r2SCAN+rVV10 with HSE06 band edges run on MoSe2/BiClTe van der Waals heterostructure (remark: this method failed a lab check: barrier for holes) finished: hole barrier from BiClTe into MoSe2 = -0.256 eV